Formula & Symmetry & System & Method & Remark & E_surf [J m-2] & experiment \\
\hline
W & Im-3m & (111) surface, 4.6 Å film & DFT (PBE) & doubtful: it includes the strain energy of another functional's geometry & 3.55 & W (bcc, Im-3m): mean surface energy = 2.8 J/m² \\
(110)-oriented PtPd surface & I41/amd & 7.0-Å-thick slab & rev-vdW-DF2 & doubtful: it includes the strain energy of another functional's geometry & 2.15 & - \\
(110)-oriented CoFe surface & Pm-3m & 5.9-Å-thick slab & r2SCAN meta-GGA & doubtful: it includes the strain energy of another functional's geometry & 2.70 & - \\
(110)-oriented gallium arsenide surface & - & 10.0-Å-thick slab & PET-OMAD-S (machine-learned potential) & - & 0.64 & surface energy = 0.73 J/m² (single crystal, (110) face, indentation bend fracture) \\
(11-20)-oriented Ni2H surface & R-3m & 5.1-Å-thick slab & DFT (PBE) & - & 1.99 & - \\
(11-20)-oriented CdZn3S2Se2 surface & P3m1 & 8.0-Å-thick slab & r2SCAN meta-GGA & doubtful: it includes the strain energy of another functional's geometry & 0.34 & - \\
SnSi2O6 & C2/c & (001) surface, 5.1 Å film & DFT (PBEsol) & doubtful: it includes the strain energy of another functional's geometry & 1.59 & - \\
(010)-oriented InGaPAs surface & Cm & 4.1-Å-thick slab & PET-OMat-S (machine-learned potential) & - & 0.44 & - \\
(10-10)-oriented GaAl surface & R-3m & 8.3-Å-thick slab & DFT (PBEsol) & - & 0.76 & - \\
BaAg2TiS4 & I222 & (010) surface, 10.5 Å film & DFT-LDA & - & 0.36 & - \\
(11-20)-oriented In4AlSb5 surface & R3m & 4.6-Å-thick slab & DFT (PBEsol) & - & 0.40 & - \\
(110)-oriented tantalum surface & Im-3m & 18.5-Å-thick slab & optB88-vdW & doubtful: it includes the strain energy of another functional's geometry & 2.55 & Ta (Im-3m): mean surface energy = 2.5 J/m² (solid-vapor, at the melting point) \\
CaNi2Si2 & I4/mmm & (100) surface, 6.0 Å film & DFT-LDA & - & 1.70 & - \\
(100)-oriented PbFCl-type SrFBr surface & - & 4.2-Å-thick slab & revPBE & doubtful: it includes the strain energy of another functional's geometry & 0.04 & - \\
NaBi & P4/mmm & (110) surface, 9.6 Å film & AM05 & - & 0.33 & - \\
(100)-oriented α-cadmium sulfate surface & - & 9.8-Å-thick slab & SevenNet-l3i5 (machine-learned potential) & - & 0.32 & - \\
(100)-oriented AlB2N3 surface & Imm2 & 5.5-Å-thick slab & DFT-LDA & doubtful: it includes the strain energy of another functional's geometry & 2.15 & - \\
(100)-oriented SnSiO4 surface & P-421m & 4.5-Å-thick slab & rigid-ion Morse (force field) & - & 1.30 & - \\
(001)-oriented ruthenium dioxide surface & P42/mnm & 15.5-Å-thick slab & DFT (PBEsol) & - & 1.97 & - \\
HfZrSi2 & Pmn21 & (100) surface, 3.8 Å film & PET-OMAD-S (machine-learned potential) & - & 2.05 & - \\
(100)-oriented ferroelectric orthorhombic hafnium oxide surface & - & 5.2-Å-thick slab & PET-OMAD-S+D3(BJ) (machine-learned potential) & - & 1.77 & - \\
Ir2Co3 & Immm & (001) surface, 19.4 Å film & BLYP & doubtful: it includes the strain energy of another functional's geometry & 2.23 & - \\
(11-20)-oriented Co2Pd surface & P-3m1 & 6.6-Å-thick slab & DFT-LDA & doubtful: it includes the strain energy of another functional's geometry & 2.69 & - \\
(110)-oriented NbRu2Al surface & Fm-3m & 8.7-Å-thick slab & rev-vdW-DF2 & doubtful: it includes the strain energy of another functional's geometry & 2.82 & - \\